DFT results

TiNbMnRu [F-43m] by HSE06 => calculated energy band gap 0.00 eV